We ran DFT-HSE06 on Hg2GeSiP4 (I-4) and found that its a-axis lattice thermal conductivity at room temperature (BTE, HSE06) is 3.89 W/m·K, its BTE-calculated LTC along the b axis at room temperature using HSE06 is 3.89 W/m·K, its κ_L along c at room temperature (HSE06, phonon BTE) is 3.14 W/m·K, its κ-weighted median phonon MFP (HSE06, BTE, 300 K) is 152.2 nm, its orientation-averaged phonon thermal conductivity at room temperature excluding phonon-isotope scattering (BTE with the HSE06 hybrid functional) is 3.71 W/m·K and its relative weight of the four-phonon channel in the scattering of phonons that carry heat, from HSE06-based Boltzmann transport at room temperature is 23.7 %. We ran DFT-HSE06 on GeB2O5 (P2_1) and found that its a-axis lattice thermal conductivity at room temperature (BTE, HSE06) is 12.64 W/m·K, its BTE-calculated LTC along the b axis at room temperature using HSE06 is 11.53 W/m·K, its κ_L along c at room temperature (HSE06, phonon BTE) is 18.59 W/m·K, its κ-weighted median phonon MFP (HSE06, BTE, 300 K) is 67.5 nm, its orientation-averaged phonon thermal conductivity at room temperature excluding phonon-isotope scattering (BTE with the HSE06 hybrid functional) is 15.03 W/m·K and its relative weight of the four-phonon channel in the scattering of phonons that carry heat, from HSE06-based Boltzmann transport at room temperature is 11.5 %.